First-principles data

| Formula | Space group | Theory | Remark | ΔH_f [eV/atom] |
|---|---|---|---|---|
| AuGaS3 | Cc | PBE+D3(BJ) | doubtful: it includes the strain energy of another functional's geometry | -0.26 |
| FeCuF₄ | Cmmm, #65 | PBE | doubtful: it includes the strain energy of another functional's geometry | -1.79 |